Computed values

Q: What does SevenNet-l3i5 (machine-learned potential) give for SrCaAu2As2 (Imm2) (remark: doubtful: the cell and its end members may not have kept one structure)?
A: The formation energy referenced to the P63/mmc phases of SrAuAs and CaAuAs is 4.580 meV atom⁻¹.